First-principles data

compound	system	functional	remark	segregation energy from a substitutional site in bulk Ir (negative if bound) [eV]
fcc Ir Σ9 (114)[1-10] symmetrical tilt grain boundary with Th impurity	substituting for Ir 0.6 Å from the boundary plane, one solute atom per 1.25 nm²	DFT-r2SCAN	this method missed its lab check	-2.34